{"formula": "Na2HfSe2S", "sg": "C2/m, monoclinic", "xc": "DFT (r2SCAN)", "hafnium electric field gradient (Vzz) [×10²¹ V/m²]": 2.05, "asymmetry parameter of the electric field gradient at Hf": 0.62, "Hf quadrupolar coupling constant CQ (absolute value) [MHz]": 167, "maximum hafnium nuclear quadrupole resonance (NQR) frequency [MHz]": 34.3, "selenium electric field gradient (Vzz) [×10²¹ V/m²]": -4.50, "asymmetry parameter of the electric field gradient at Se": 0.28}
{"formula": "ordered Ba0.0625Sr0.1875Ca0.75", "sg": "P4/mmm, tetragonal", "xc": "DFT (r2SCAN)", "barium electric field gradient (Vzz) [×10²¹ V/m²]": 0.38, "asymmetry parameter of the electric field gradient at Ba": 0.00, "Ba quadrupolar coupling constant CQ (absolute value) [MHz]": 2.19, "maximum barium nuclear quadrupole resonance (NQR) frequency [MHz]": 1.09}
{"formula": "Gd2ThMg", "sg": "P4/mmm, tetragonal", "xc": "DFT (r2SCAN)", "gadolinium electric field gradient (Vzz) [×10²¹ V/m²]": 2.15, "asymmetry parameter of the electric field gradient at Gd": 0.02, "Gd quadrupolar coupling constant CQ (absolute value) [MHz]": 66.1, "maximum gadolinium nuclear quadrupole resonance (NQR) frequency [MHz]": 33.1, "thorium electric field gradient (Vzz) [×10²¹ V/m²]": -2.73, "asymmetry parameter of the electric field gradient at Th": 0.47}
{"formula": "FeCoPd4", "sg": "P4/mmm, tetragonal", "xc": "DFT (r2SCAN)", "iron electric field gradient (Vzz) [×10²¹ V/m²]": 2.73, "asymmetry parameter of the electric field gradient at Fe": 0.00, "cobalt electric field gradient (Vzz) [×10²¹ V/m²]": -4.76, "asymmetry parameter of the electric field gradient at Co": 0.00, "Co quadrupolar coupling constant CQ (absolute value) [MHz]": 48.4, "maximum cobalt nuclear quadrupole resonance (NQR) frequency [MHz]": 10.4}
{"formula": "ZnAuTe2", "sg": "I-42d, tetragonal", "xc": "r2SCAN+rVV10", "zinc electric field gradient (Vzz) [×10²¹ V/m²]": -0.26, "asymmetry parameter of the electric field gradient at Zn": 0.00, "Zn quadrupolar coupling constant CQ (absolute value) [MHz]": 0.771, "maximum zinc nuclear quadrupole resonance (NQR) frequency [MHz]": 0.231, "tellurium electric field gradient (Vzz) [×10²¹ V/m²]": 7.94, "asymmetry parameter of the electric field gradient at Te": 0.65}
{"formula": "Y4AgAl12", "sg": "Im-3m", "xc": "DFT (r2SCAN)", "yttrium electric field gradient (Vzz) [×10²¹ V/m²]": 4.83, "asymmetry parameter of the electric field gradient at Y": 0.00, "silver electric field gradient (Vzz) [×10²¹ V/m²]": 0.00}
{"formula": "Y2O2S", "sg": "P6_3/mmc, hexagonal", "xc": "DFT (r2SCAN)", "yttrium electric field gradient (Vzz) [×10²¹ V/m²]": 1.07, "asymmetry parameter of the electric field gradient at Y": 0.00, "oxygen electric field gradient (Vzz) [×10²¹ V/m²]": -1.48, "asymmetry parameter of the electric field gradient at O": 0.00, "O quadrupolar coupling constant CQ (absolute value) [MHz]": 0.915, "maximum oxygen nuclear quadrupole resonance (NQR) frequency [MHz]": 0.274}
{"formula": "PdZrF6", "sg": "Fm-3m, cubic", "xc": "DFT (r2SCAN)", "palladium electric field gradient (Vzz) [×10²¹ V/m²]": 0.00, "zirconium electric field gradient (Vzz) [×10²¹ V/m²]": -0.058, "asymmetry parameter of the electric field gradient at Zr": 0.00, "Zr quadrupolar coupling constant CQ (absolute value) [MHz]": 0.246, "maximum zirconium nuclear quadrupole resonance (NQR) frequency [MHz]": 0.074, "fluorine electric field gradient (Vzz) [×10²¹ V/m²]": 9.05}
{"formula": "Ag2GeTe3", "sg": "Cmc2_1, orthorhombic", "xc": "r2SCAN+rVV10", "silver electric field gradient (Vzz) [×10²¹ V/m²]": 3.23, "asymmetry parameter of the electric field gradient at Ag": 0.50, "germanium electric field gradient (Vzz) [×10²¹ V/m²]": -6.22, "asymmetry parameter of the electric field gradient at Ge": 0.91, "Ge quadrupolar coupling constant CQ (absolute value) [MHz]": 29.5, "maximum germanium nuclear quadrupole resonance (NQR) frequency [MHz]": 4.57}
{"formula": "Y2NiAuAl6", "sg": "P4mm, tetragonal", "xc": "DFT (r2SCAN)", "nickel electric field gradient (Vzz) [×10²¹ V/m²]": 1.25, "asymmetry parameter of the electric field gradient at Ni": 0.00, "Ni quadrupolar coupling constant CQ (absolute value) [MHz]": 4.88, "maximum nickel nuclear quadrupole resonance (NQR) frequency [MHz]": 2.44}
{"formula": "Cs2BeO2", "sg": "C2/m, monoclinic", "xc": "DFT (r2SCAN)", "beryllium electric field gradient (Vzz) [×10²¹ V/m²]": 1.17, "asymmetry parameter of the electric field gradient at Be": 0.48, "Be quadrupolar coupling constant CQ (absolute value) [MHz]": 1.50, "maximum beryllium nuclear quadrupole resonance (NQR) frequency [MHz]": 0.778}
{"formula": "La4SiBiN", "sg": "Cmcm, orthorhombic", "xc": "r2SCAN+rVV10", "nitrogen electric field gradient (Vzz) [×10²¹ V/m²]": 2.77, "asymmetry parameter of the electric field gradient at N": 0.14, "N quadrupolar coupling constant CQ (absolute value) [MHz]": 1.37, "maximum nitrogen nuclear quadrupole resonance (NQR) frequency [MHz]": 1.07}
{"formula": "Nb2Fe3Sn", "sg": "P6_3/mmc, hexagonal", "xc": "DFT (r2SCAN)", "tin electric field gradient (Vzz) [×10²¹ V/m²]": -2.25, "asymmetry parameter of the electric field gradient at Sn": 0.00}
{"formula": "Ru2HfGa", "sg": "P4/mmm, tetragonal", "xc": "DFT (r2SCAN)", "ruthenium electric field gradient (Vzz) [×10²¹ V/m²]": -4.35, "asymmetry parameter of the electric field gradient at Ru": 0.00, "Ru quadrupolar coupling constant CQ (absolute value) [MHz]": 48.4, "maximum ruthenium nuclear quadrupole resonance (NQR) frequency [MHz]": 14.5, "hafnium electric field gradient (Vzz) [×10²¹ V/m²]": 4.22, "asymmetry parameter of the electric field gradient at Hf": 0.00}
{"formula": "C4H12Cl4Se2Te", "sg": "P2_1/c, monoclinic", "xc": "r2SCAN+rVV10", "tellurium electric field gradient (Vzz) [×10²¹ V/m²]": -26.0, "asymmetry parameter of the electric field gradient at Te": 0.08, "selenium electric field gradient (Vzz) [×10²¹ V/m²]": -26.1, "asymmetry parameter of the electric field gradient at Se": 0.93}
{"formula": "La5Ru2Ir", "sg": "I4/mcm, tetragonal", "xc": "DFT (r2SCAN)", "ruthenium electric field gradient (Vzz) [×10²¹ V/m²]": -7.89, "asymmetry parameter of the electric field gradient at Ru": 0.21, "Ru quadrupolar coupling constant CQ (absolute value) [MHz]": 87.7, "maximum ruthenium nuclear quadrupole resonance (NQR) frequency [MHz]": 26.1}